Computed values

Crystal; Space group; Case; Method; Remark; Result
the gas-phase dissociative ionization e⁻ + CrO2Et2 → CrO2Et⁺ + C2H5 + 2 e⁻; -; -; PBE0-D3(BJ)//ωB97X-D3(BJ); not checked against measurements; thermochemical threshold energy at 0 K 10.90 eV
C2H5* dissociating to CH3* + CH2* on Al/Cu-terminated θ-CuAl2 (101); -; -; r²SCAN+rVV10//rev-vdW-DF2; the same calculation in rev-vdW-DF2 missed its lab check; activation barrier from the adsorbed reactant 2.06 eV
non-crystalline In2O3; -; O atom (bonded to 4 In at 2.16 to 2.60 Å), pristine, quenched model 5; HSE06 on r²SCAN geometries; "such values missed their lab check; a learned potential made the glass"; quadrupole coupling C_Q of ¹⁷O -2.70 MHz
diamond (C); -; vacancy-O pair (V_C–O_C), net magnetization 1 μB (q = +1), 2 μB (q = 0); HSE06; may be a broken-symmetry spin state; "transition level above valence band (+1/0) 1.75 eV; transition level below conduction band (+1/0) 3.55 eV"
gas-phase ligand-exchange reaction Hf(CH3O)4 + GeH4 → HfH(CH3O)3 + GeH3OCH3; -; -; r²SCAN-D4//ωB97X-D3(BJ); not checked against measurements; reaction enthalpy at 298 K 142.7 kJ/mol
an SnS-type monolayer of PbGeSSe (Ge and Se above, Pb and S below); -; in a form with no polar shift, on the polar form's lattice; r²SCAN; not checked against measurements; energy relative to the polar form 162.08 meV per 4-atom cell
ordered monolayer of NbOI2-type NbOFCl with alternating Cl and F bridges whose metals pair up across Cl; -; undistorted form, lattice and atoms fully relaxed; r²SCAN; not checked against measurements; energy relative to the polar form 18.55 meV per 8-atom cell
(0001)-oriented β-Si3N4 with surface concentrations of 6.0 × 10¹⁴ NH2/cm² and 6.0 × 10¹⁴ NH/cm²; -; Ti atom (bonded to 4 O, and to N of the surface) of intact adsorbed Ti(OMe)4, surface coverage 0.67 nm⁻²; PBEsol ΔSCF on r²SCAN+rVV10 geometries; "not checked against measurements; less sure, as electrons probably drifted into a level that the hole pulls down; less sure for a transition metal in a compound"; core-level Ti 2p3/2 binding-energy shift (relative to Ti bonded to 4 O in gaseous Ti(OMe)4) -1.35 eV
bare Mo(110); -; "band of the C-H stretch of CH2 bonded to two Mo and O (the lower in wavenumber of 2 such; one mode per cell) at the reacting site after the step OMe* → H2C=O* + H* (earlier: OMe is adsorbed alone), 1.1 nm² cell"; rev-vdW-DF2; "such values missed their lab check in r2SCAN+rVV10; the product may have lower forms"; harmonic wavenumber 2417 cm-1
orthorhombic NiSi; Pnma; N–N complex, with each N sitting off-centre in its own Ni vacancy,, MnP type structure, 96-site supercell, 5.44 Å apart, on lattice sites 4.08 Å apart, sharing no host neighbours, each N beside 3 Si and 1 Ni; RPBE on rescaled r²SCAN geometries; "not checked against measurements; may include binding to the vacancy beside N; the interaction reaches far, so further shells and periodic images may matter"; binding energy (positive if they attract) 0.113 eV
monoclinic ZrO2; P2_1/c; O-Ta pair (O_i–Ta_Zr), charge 0, spin 1/2, about C1 symmetry, nucleus: Zr with 7 O at 2.06 to 2.30 Å, 3.12 Å from the atom with the most spin; r²SCAN on HSE06 geometries; "this charge is never the stable one; the sign means little, as η is near 1"; quadrupole coupling eQVzz/h of ⁹¹Zr 22.4 MHz
reaction Ru(C6H6)(tmm)* → Ru(C6H6)* + tmm* on Ru(0001) precovered with 10.1 H per nm²; -; 1.59 nm² cell, tmm: trimethylenemethane; RPBE//rev-vdW-DF2; "the barrier may be too high, as the path starts above the reactants' lowest state; the search may have missed a lower arrangement of the layer; the path may rise further; any barrier to entering the layer is left out; only an estimate, as no saddle converged"; energy of the transition state relative to the gas-phase reactant 0.90 eV
amorphous InGaO_x (In/Ga = 1/5); -; O atom (neighbours Ga at 1.78 Å (which has 4 O), Ga at 1.98 Å (5 O), In at 2.11 Å (6 O)), defect-free quenched configuration #3, spectral broadening 1 eV, measured ZnO peak used as the energy calibration standard; LAK with a full core hole on r²SCAN geometries; "not checked against measurements; a learned potential made the glass"; "peak cross-section of the O K-edge absorption (1st of 4 peaks) 1.14 Mb; peak cross-section of the O K-edge absorption (2nd of 4 peaks) 0.78 Mb; peak cross-section of the O K-edge absorption (3rd of 4 peaks) 0.59 Mb; peak cross-section of the O K-edge absorption (4th of 4 peaks) 0.40 Mb"
gas-phase ligand exchange AlH(CH3CH(CH3)O)(CH3) + SiH4 → AlH2(CH3CH(CH3)O) + SiH3CH3; -; -; transition-state theory with Eckart tunneling on ωB97M-V//ωB97X-D3(BJ); not checked against measurements; "log10 of the rate constant in cm³ molecule⁻¹ s⁻¹ (100 °C, high-pressure limit) -30.2; log10 of the rate constant in cm³ molecule⁻¹ s⁻¹ (200 °C, high-pressure limit) -26.8; log10 of the rate constant in cm³ molecule⁻¹ s⁻¹ (300 °C, high-pressure limit) -24.6; log10 of the rate constant in cm³ molecule⁻¹ s⁻¹ (400 °C, high-pressure limit) -23.0"
an extra Ag atom in amorphous SiO2 of ordinary density, built by bond switching; -; charge 0, mean over cells' lowest sites; r²SCAN; "this method missed its lab check; the glass is a bond-switching model"; distance from Ag to its nearest atom 3.21 Å
monoclinic HfO2; P21/c; La on Hf's site next to Y on Hf's site, charge -1, spin 1/2, about C1 symmetry, nucleus: Y with 7 O at 2.15 to 2.46 Å, part of the defect, 2.17 Å from the atom with the most spin; r²SCAN on HSE06 geometries; this charge is never the stable one; net spin on the atom (in its Voronoi cell) -0.007 electrons
a-InGaZnO4 at a low density of 5.53 g/cm³; -; "In atom (bonded to 6 O; 3.75 Å from the defect) at an O vacancy with one H 2.7 Å away (charge -1; as H on metal; the missing O was bonded to 2 In and 1 Zn; the metals nearest to the vacant site are Zn at 1.7 Å, In at 1.7 Å, In at 2.3 Å, Zn at 3.2 Å and In at 3.3 Å)"; LAK on r²SCAN geometries; "such values missed their lab check, which had only other elements; a learned potential made the glass; metals trap two of the electrons, and in HSE06 such forms are almost never as stable as charge +1"; quadrupole coupling C_Q of ¹¹⁵In 221 MHz
a-InGaZnO (In:Ga:Zn = 2:1:1); -; "O atom (bonded to 1 In, 1 Ga and 1 Zn; to 1 In, 2 Ga and 1 Zn without the defect; 2.36 Å from the defect) at an O vacancy holding one H (charge -1; as H on metal; the missing O was bonded to 1 In and 2 Ga; nearest metals Ga at 1.9 Å, Ga at 2.0 Å, In at 2.3 Å, In at 3.0 Å and Zn at 3.5 Å)"; r²SCAN; "such values missed their lab check; a learned potential made the glass; it may ionize in a larger cell; metals trap two of the electrons, and in HSE06 such forms are almost never as stable as charge +1"; "quadrupole coupling C_Q of ¹⁷O 4.27 MHz; field-gradient asymmetry η 0.18"
2H-AlN; -; Mn substitutional on Al (Mn_Al), charge +2, spin 1, about C3v symmetry, nucleus: Al with 4 N at 1.86 to 2.00 Å, 3.1 Å from the atom with the most spin, mean of 3 alike; r²SCAN on HSE06 geometries; the isotropic part lacks core polarization; "isotropic ²⁷Al hyperfine coupling a 7.57 MHz; axial ²⁷Al hyperfine coupling b (A∥ = a + 2b) 1.21 MHz"
otherwise H-terminated Si(001)-2×1; -; "band of the Si-O stretch of OH bonded to Si (mixed with the bend of OH bonded to Si; motion of the slab's own bonds; the higher in wavenumber of 2 such; one mode per cell) at the reacting site after the step H2O(g) → OH* + H* (at the two atoms of one dimer (bare Si and bare Ge)), cell covering 2.4 square nanometres"; PBEsol; the product may have lower forms; harmonic wavenumber 857 cm-1
Cu diffusion along the Σ7 (321)[-111] symmetric tilt grain boundary in fcc Rh; -; -; r²SCAN; this method missed its lab check; "energy of the substitutional Cu above the most stable state of Cu there 0.00 eV; energy of the pair of substitutional Cu and a vacancy on Rh sites above the most stable state of Cu there 1.01 eV; energy of the Cu interstitial or interstitialcy above the most stable state of Cu there 0.86 eV"
sapphire (Al2O3); -; substitutional Bi impurity at the Al site, q = +2, n_def = 1 × 10²⁰ cm⁻³, no scattering by free carriers; PBEsol (partly with r²SCAN force constants) + T-matrix and Boltzmann transport; the same calculation in r2SCAN missed its lab check on dopants that give free carriers; "mean phonon-defect scattering rate from the mass change alone (2 THz) 7.6 ns⁻¹; mean phonon-defect scattering rate from the mass change alone (3 THz) 190 ns⁻¹; mean phonon-defect scattering rate from the mass change alone (4 THz) 400 ns⁻¹; mean phonon-defect scattering rate from the mass change alone (6 THz) 69 ns⁻¹; mean phonon-defect scattering rate from the mass change alone (8 THz) 65 ns⁻¹; mean phonon-defect scattering rate from the mass change alone (12 THz) 39 ns⁻¹"
α-quartz SiO2; P3_221; Hf-Al pair (Hf_Si–Al_Si), charge 0, spin 1/2, about C1 symmetry, nucleus: Si with 4 O at 1.60 to 1.62 Å, 4.75 Å from the atom with the most spin; DD-PBE0 on HSE06 geometries; HSE06, which gave the structure, may spread the hole too far; net spin on the atom (in its Voronoi cell) 0.000 electrons
monoclinic Hf0.5Zr0.5O2 of space group P21/c doped with Al (3.12% of cation sites) and Sc (3.12% of cation sites), compensated by vacancies on 1.56% of O sites; -; unstressed, disorder represented by a single Hf15Zr15AlScO63 quasirandom cell; r²SCAN; not checked against measurements; energy relative to the polar Pca21 phase -52.0 meV per formula unit